Ta4Te7S (Pm) by DFT (LDA) (remark: doubtful: it includes the strain energy of another functional's geometry) -> alloy formation enthalpy from the R3m parent compounds TaS₂ and TaTe₂ -5.288 meV atom⁻¹